First-principles data

monoclinic indium monosulfide in Cm
functional: r²SCAN+rVV10
formation energy: -0.7 eV per atom
measured: InS (Pnnm): formation enthalpy = -133.9 kJ/mol (298 K)

ScTaC2 in P63/mmc
functional: r2SCAN
formation energy: -0.7 eV per atom

orthorhombic SrHf2Ta4N10 in Amm2
functional: r2SCAN
formation energy: -1.4 eV per atom

hexagonal Zr4Pb3CN in P63mc
functional: r2SCAN
formation energy: -0.8 eV per atom